r2SCAN+rVV10 run on CaBiO2Br (space group I4mm) finished: CBM effective mass = 0.40 m_0
r2SCAN+rVV10 run on HgTlSi₅As₃ (space group R3m, rhombohedral) finished: CBM effective mass = 0.49 m_0
r²SCAN run on LaCoO3 (space group P-1) finished: CBM effective mass = 4.04 m_0
r2SCAN+rVV10 run on RbSn₂Cl₅ (space group I4/mcm, tetragonal) finished: CBM effective mass = 0.56 m_0
r²SCAN run on NaBiO₂ (space group C2/c, monoclinic) finished: CBM effective mass = 0.42 m_0
r2SCAN+rVV10 run on Tl₂CdSnTe₄ (space group I4̄2m, tetragonal) finished: CBM effective mass = 0.21 m_0
r2SCAN+rVV10 run on Cs₂AgRhCl₆ (space group Fm3̄m, cubic) finished: CBM effective mass = 0.47 m_0
r2SCAN+rVV10 run on Tl₄TeO₅ (space group P1̄, triclinic) finished: CBM effective mass = 0.37 m_0